crystal & symmetry & method & result \\
\hline
BaLaCuRuO$_6$ & P1 & r²SCAN shifted to the HSE06 gap & refractive index at long wavelengths 2.54; electronic permittivity 6.45; refractive index at 589 nm 2.80; birefringence at long wavelengths 0.230; birefringence at 589 nm 0.413; onset of direct absorption at 1 per μm 2.56 eV \\
RbHg$_2$RuBr$_8$ & P$\bar{1}$ & r²SCAN+rVV10 shifted to the HSE06 gap & refractive index at long wavelengths 2.14; electronic permittivity 4.58; refractive index at 589 nm 2.31; birefringence at long wavelengths 0.235; birefringence at 589 nm 0.351; onset of direct absorption at 1 per μm 2.07 eV \\
C30H28N4 & P-1 & r²SCAN+rVV10 shifted to the HSE06 gap & refractive index at long wavelengths 1.83; electronic permittivity 3.34; refractive index at 589 nm 1.89; birefringence at long wavelengths 0.476; birefringence at 589 nm 0.575; Abbe number 15 \\
GaPO$_3$Se & P1 & r²SCAN shifted to the HSE06 gap & refractive index at long wavelengths 1.81; electronic permittivity 3.29; refractive index at 589 nm 1.85; birefringence at long wavelengths 0.262; birefringence at 589 nm 0.291; Abbe number 33 \\